Simulation summary

- RbBrF2 (P63/mmc): DFT (r2SCAN) calculated bandgap 3.41 eV
- Zn2CuAu2Zr (C2/m): HSEsol calculated bandgap 0.00 eV
- TiHfTe4 (P2/m), under 3 GPa: HISS+SOC calculated bandgap 0.00 eV
- Mg5TeSe4 (Immm): hybrid DFT (HSE06) calculated bandgap 1.65 eV